N_O in amorphous In-Ga-Zn-O (In:Ga:Zn = 2:1:3), charge +1, as N bonded to an O, with O bonded to In at 2.18 Å, In at 2.60 Å, and N bonded to Ga at 1.91 Å, Zn at 1.94 Å, Ga at 1.98 Å | DFT (r2SCAN) (remark: a learned potential made the glass) | O–N bond length: 1.488 angstrom | wavenumber of the highest harmonic normal mode of the defect in a frozen host: 853 cm^-1 | atoms-in-molecules (AIM) charge on that oxygen atom: -0.87 e | atoms-in-molecules (AIM) charge on that nitrogen atom: -0.95 e